First-principles data

Crystal, Space group, System, Functional, Remark, Result
half-Heusler ErNiSb, -, -, HSE12, doubtful, calculated energy gap 0.3 eV
La4Si3, I-43d, "neutral La vacancy, 28-atom cell", DFT-HSE06, -, average DOS within approximately ±0.4 eV of the Fermi level 0.530 states/eV per atom
PdNiAu2Sn4, No. 10, "Sn-site Al (AlSn) (6-fold site), 1/16 substitution", r²SCAN+SOC, -, average DOS within approximately ±0.4 eV of the Fermi level 0.395 states/eV per atom
Ba2IrO3, Immm, -, DFT (LDA), -, average DOS within approximately ±0.2 eV of the Fermi level 0.267 states/eV per atom